DFT results

the gas-phase ion-pair formation e⁻ + NbS → Nb⁺ + S⁻ + e⁻
functional: PBE0-D3(BJ)//ωB97X-D3(BJ)
remark: not checked against measurements; an atom's spin-orbit lowering may be too small
thermochemical threshold energy at 0 K: 10.08 eV

the gas-phase dissociative ionization e⁻ + Ga(vinyl) → Ga⁺ + C2H3 + 2 e⁻
functional: PBE0-D3(BJ)//ωB97X-D3(BJ)
remark: not checked against measurements
thermochemical threshold energy at 0 K: 8.99 eV